First-principles data

TaNi₆Ga [P4/mmm, no. 123]
functional: r²SCAN
shear modulus μ: 108 GPa
Young's modulus E: 278 GPa

C54 TiSi2 [Fddd], dilute Ir solute
functional: r²SCAN
Ir solution enthalpy: -0.88 eV
enthalpy of solution of Ir at saturation: 0.90 eV
ΔV per Ir atom: -4.7 Å^3
binding energy between a vacancy and a solute Ir atom: 0.76 eV

CaSn2I6 [R-3m]
functional: rev-vdW-DF2
calculated band gap E_g: 1.87 eV

BeSiP₂ [I4̄2d, no. 122]
functional: r²SCAN+rVV10
E_f: -0.45 eV/atom

PtS [P42/m], interstitial P
functional: a hydrogen-like model (on r²SCAN's band mass)
remark: a hydrogen-like estimate
donor ionization energy ΔE_D from the conduction band edge: 0.04 eV

MgFeSiO₄ [Pnma, no. 62], element: O, u: Fe 0.5
functional: r²SCAN+U with 0.5 eV on Fe
formation energy of a surface O vacancy: 5.63 eV

Mg₂Cd₃TeS₄ [I4̄m2, no. 119]
functional: QSGW with the vertex
quasiparticle band gap from QSGW including vertex corrections: 2.40 eV
lowest direct QP bandgap (QSGW incl. vertex correction): 2.54 eV

LiSrYS3 [Pnma]
functional: r²SCAN
calculated band gap E_g: 2.39 eV

Ti₂Sn₃O₁₀ [P4̄2₁m, no. 113]
functional: HSE
E_f: -2.26 eV/atom

tricopper silicide [P6₃/mmc, no. 194]
functional: r²SCAN
H adsorption energy (r2SCAN): -0.05 eV
O adsorption energy (r2SCAN): 0.20 eV
E_ads(H) − E_ads(O) (r2SCAN): -0.25 eV

PrZnSbO [P4/nmm, no. 129]
functional: HSE
density ρ: 6.73 g cm⁻³
E_compound − E_competing phases: -66 meV/atom

Nd₂MnGaO₆ (1 1 3̄) surface [P2₁/c, no. 14]
functional: r²SCAN
remark: 4f levels left out
ionization energy: 5.30 eV

lanthanum pyrosilicate [C2/m, no. 12]
functional: HSE
calculated band gap E_g: 6.25 eV

Sc₆Se₂S₃ [C2/m, no. 12]
functional: r²SCAN
density ρ: 3.99 g cm⁻³
E_compound − E_competing phases: 54 meV/atom
crystal binding energy relative to isolated atoms: 5.25 eV/atom
DOS(E_F): 0.46 per eV per atom

Sc2Au2Sn [P4/mbm], (111) surface
functional: r²SCAN
E_surf: 1.20 J m⁻²

iron(II) diphosphate (0 0 1) surface [P1̄, no. 2]
functional: r²SCAN
E_surf: 0.35 J m⁻²

Sn₃S₄ [P2₁/c, no. 14]
functional: r²SCAN+rVV10
calculated lowest direct bandgap: 1.11 eV

TiAl₂Si [I4̄m2, no. 119]
functional: r²SCAN
E_f: -0.42 eV/atom

ordered LaTe₀.₂₅S₀.₇₅ (011̄8) surface [R3̄m, no. 166]
functional: DFT-LDA
E_vac − E_F: 2.62 eV

Li₅TaO₅ [C2/m, no. 12]
functional: an optimally tuned hybrid with spin-orbit coupling
calculated band gap E_g: 6.57 eV

PrPt₂In₆Sn [I4/mmm, no. 139]
functional: r²SCAN+rVV10
V/N: 23.2 Å³/atom

Li₂GeN₂ (3 0 1) surface [I4̄2d, no. 122]
functional: r²SCAN
E_surf: 1.41 J m⁻²

Lu₂Ag₂Sn [P4/mbm, no. 127]
functional: r²SCAN
bulk modulus K: 82 GPa

MgZr(BO₃)₂ [R3̄, no. 148]
functional: r²SCAN+rVV10
density ρ: 3.95 g cm⁻³
E_compound − E_competing phases: 18 meV/atom
crystal binding energy relative to isolated atoms: 6.83 eV/atom

LiPd₂Al (2 1 0) surface [Fm3̄m, no. 225]
functional: r²SCAN
E_surf: 1.50 J m⁻²

Ac2O3 [Ia-3]
functional: r²SCAN
r2SCAN-calculated ε_inf: 3.77

Sc₂Pd₃Ag₃ [Pmmm, no. 47]
functional: r²SCAN
net spin moment: 0.00 μB per atom

Co₃Pd [P6₃/mmc, no. 194], Cu in dilute solid solution
functional: r²SCAN
Cu solution enthalpy: 0.37 eV
enthalpy of solution of Cu at saturation: 0.58 eV
ΔV per Cu atom: -3.3 Å^3
ΔH_sol(saturation) − ΔH_sol(elemental reference): 0.21 eV

Ca₂Ni₃O₈ [C2/m, no. 12]
functional: r²SCAN+rVV10
E_f: -1.75 eV/atom

ScHfSn [P6₃/mmc, no. 194]
functional: r²SCAN
net spin moment: 0.22 μB per atom

Bi₂SnSe₄ [R3̄m, no. 166]
functional: r²SCAN+rVV10
density ρ: 7.11 g cm⁻³
E_compound − E_competing phases: 10 meV/atom
crystal binding energy relative to isolated atoms: 3.21 eV/atom

beta-tantalum heminitride (112̄1) surface
functional: r²SCAN
non-dissociative H₂ adsorption energy with the r2SCAN functional: -0.61 eV